First-principles data

Within r2SCAN+rVV10, a dangling bond of Si3≡C• type near the SiO<sub>2</sub> interface with both polar faces of 4H-SiC (model 3) (0.7 Å into the 4H-SiC from interface 2, the C face, (000-1), of 4H-SiC against SiO2, total charge 0, reaction: C• + H2 → C-H + H) (remark: one path at one site in one model; the same calculation in HSE06 missed its lab check) is found to have a barrier for the forward reaction of 0.30 eV, a reverse activation energy of 0.16 eV and a total-energy change from initial to final state of 0.13 eV. a threefold-coordinated Si atom with one dangling bond and three O neighbours, near the interface between SiO<sub>2</sub> and Si(001) (3.1 Å into the amorphous SiO2 from interface 1, total charge 0, reaction: Si• + HCl → Si-Cl + H) was studied in LC-ωPBE (remark: one path at one site in one model; not checked against measurements), where its barrier for the forward reaction equals 0.72 eV, its reverse activation energy equals 1.09 eV and its total-energy change from initial to final state equals -0.37 eV. Within HISS, an O vacancy near the interface of amorphous Al2O3 on amorphous SiO2 (0.9 Å into the amorphous SiO2 from interface 1, total charge 0, reaction: Si-Si + HF → Si-F + H-Si) (remark: one path at one site in one model; not checked against measurements) is found to have a barrier for the forward reaction of 2.04 eV, a reverse activation energy of 2.04 eV and a total-energy change from initial to final state of 0.00 eV. Within hybrid DFT (HSE06), a Ga dangling bond (backed by three N) near the interface of HfO2 on GaN(0001) (0.7 Å into the GaN from interface 1, the Ga face, (0001), of GaN against HfO2, total charge 0, reaction: Ga• + HF → Ga-F + H) (remark: one path at one site in one model; the released atom ends up bonded, not free; not checked against measurements) is found to have a barrier for the forward reaction of 0.76 eV. Within r2SCAN+rVV10, a Ga dangling bond (back-bonds to two As and one O) near Al<sub>2</sub>O<sub>3</sub> on In<sub>0.5</sub>Ga<sub>0.5</sub>As(001) with a cation-terminated surface (0.5 Å into the In0.5Ga0.5As from interface 2, the lower cation-terminated (001) face of In0.5Ga0.5As against Al2O3, total charge 0, reaction: Ga-Cl + H2O → Ga-OH + HCl) (remark: one path at one site in one model; not checked against measurements) is found to have a barrier for the forward reaction of 1.64 eV, a reverse activation energy of 0.04 eV and a total-energy change from initial to final state of 1.59 eV. a Si dangling bond (backed by three Si) near the interface of HfSiO4 on Si(001) (0.6 Å into the Si from interface 1, the upper (001) face of Si against HfSiO4, total charge 0, reaction: Si-H + HF → Si-F + H2) was studied in hybrid DFT (HSE06) (remark: one path at one site in one model; not checked against measurements), where its barrier for the forward reaction equals 1.44 eV, its reverse activation energy equals 1.68 eV and its total-energy change from initial to final state equals -0.24 eV. Within r2SCAN+rVV10, an O vacancy near the SiO<sub>2</sub>/Si<sub>0.75</sub>Ge<sub>0.25</sub>(110) interface, with Si<sub>0.75</sub>Ge<sub>0.25</sub> strained to Si (0.1 Å into the Si0.75Ge0.25 from interface 1, total charge 0, reaction: Si-Si + H2O → Si-OH + H-Si) (remark: one path at one site in one model; an end point may not be fully relaxed; not checked against measurements) is found to have a barrier for the forward reaction of 1.54 eV, a reverse activation energy of 2.02 eV and a total-energy change from initial to final state of -0.48 eV. an O vacancy near the o-Hf<sub>0.5</sub>Zr<sub>0.5</sub>O<sub>2</sub>(100)/a-SiO<sub>2</sub> interface (0.3 Å into the orthorhombic Hf0.5Zr0.5O2 from interface 2, total charge 0, reaction: the O vacancy + H2 → 2 H on its cations) was studied in RPBE (remark: one path at one site in one model; may include a change elsewhere in the stack; not checked against measurements), where its barrier for the forward reaction equals 1.50 eV, its reverse activation energy equals 1.19 eV and its total-energy change from initial to final state equals 0.31 eV. Within DFT (r2SCAN), the •Ge≡Ge3 defect near the Al<sub>2</sub>O<sub>3</sub>/Ge(001) interface (0.7 Å into the Ge from interface 1, the upper (001) face of Ge against Al2O3, total charge 0, reaction: Ge-H → H in one of that atom's back bonds) (remark: one path at one site in one model; a route with other bond changes is lower; not checked against measurements) is found to have a barrier for the forward reaction of 0.99 eV and a reverse activation energy of 0.47 eV. a regular Si-O bond near the interface of Si4O5N2 on Si(001) (1.4 Å into the amorphous Si4O5N2 from interface 1, total charge 0, reaction: among the atoms of Si-O + H2O, a step that breaks O-H and forms Si-O and O-H) was studied in hybrid DFT (HSE06) (remark: one path at one site in one model; a more direct path may be much lower; an end point may not be fully relaxed; not checked against measurements), where its barrier for the forward reaction equals 1.94 eV and its reverse activation energy equals 1.02 eV. Within RPBE, a regular Al-O bond near the interface of Al2O3 on Si(001) (1.8 Å into the amorphous Al2O3 from interface 1, the upper (001) face of Si against Al2O3, total charge 0, reaction: Al-O + H2O → Al-OH + H-O) (remark: one path at one site in one model; an end point may not be fully relaxed; more than one step, with one saddle converged; the path dips below its start; not checked against measurements) is found to have a barrier for the forward reaction of 0.46 eV. Within DFT (r2SCAN), a regular O atom near the interface of SiO2 on Si0.5Ge0.5(001) strained to Si (0.3 Å into the Si0.5Ge0.5 from interface 1, total charge +1, reaction: H in a bond of the channel → H on the interface's O) (remark: one path at one site in one model; more than one step, with one saddle converged; not checked against measurements) is found to have a barrier for the forward reaction of 1.71 eV and a reverse activation energy of 1.41 eV. Within HISS, an O vacancy near the Al<sub>2</sub>O<sub>3</sub>/In-terminated InP(001) interface (5.8 Å into the amorphous Al2O3 from interface 1, the upper cation-terminated (001) face of InP against Al2O3, total charge +1, reaction: H in the O vacancy → the vacancy + H on a nearby anion) (remark: one path at one site in one model; not checked against measurements) is found to have a barrier for the forward reaction of 2.44 eV. a Si dangling bond (backed by one Ge, one O and one Si) near the interface of HfO2/SiO2 on Si0.75Ge0.25(001) strained to Si (0.6 Å into the Si0.75Ge0.25 from interface 1, the upper (001) face of Si0.75Ge0.25 against SiO2, total charge 0, reaction: Si• + H2O → Si-OH + H) was studied in RPBE (remark: one path at one site in one model; the released atom ends up bonded, not free; an end point may not be fully relaxed; the path dips below its start; not checked against measurements), where its barrier for the forward reaction equals 0.37 eV. an O vacancy near the interface of SiO2 on the polar faces of GaN (1.1 Å into the amorphous SiO2 from interface 2, the N face, (000-1), of GaN against SiO2, total charge 0, reaction: Si-Si + H2 → Si-H + H-Si) was studied in hybrid DFT (HSE06) (remark: one path at one site in one model; not checked against measurements), where its barrier for the forward reaction equals 2.53 eV, its reverse activation energy equals 1.86 eV and its total-energy change from initial to final state equals 0.66 eV. a silicon dangling bond back-bonded to three nitrogen atoms near the interface of Si<sub>3</sub>N<sub>4</sub> on polar Al<sub>0.25</sub>Ga<sub>0.75</sub>N faces (5.1 Å into the amorphous Si3N4 from interface 2, the N face, (000-1), of Al0.25Ga0.75N against Si3N4, total charge 0, reaction: among the atoms of Si-H + NH3, a step that breaks Si-H, Si-H and N-H and forms Si-H, Si-H and H-N) was studied in DFT (r2SCAN) (remark: one path at one site in one model; a more direct path may be much lower; not checked against measurements), where its barrier for the forward reaction equals 1.86 eV and its reverse activation energy equals 1.86 eV. Within hybrid DFT (HSE06), a Ge dangling bond (backed by three Ge) near the interface of GeO2 on Ge(001) (1.5 Å into the Ge from interface 2, total charge 0, reaction: Ge-H + H2O → Ge-OH + H2) (remark: one path at one site in one model; not checked against measurements) is found to have a barrier for the forward reaction of 1.93 eV. nitrogen vacancy near the interface of (0001)-oriented GaN with Al<sub>2</sub>SiO<sub>5</sub> (6.2 Å into the GaN from interface 2, the N face, (000-1), of GaN against Al2SiO5, total charge +2, reaction: H in the N vacancy → the vacancy + H on a nearby anion) was studied in hybrid DFT (HSE06) (remark: one path at one site in one model; not checked against measurements), where its barrier for the forward reaction equals 2.31 eV.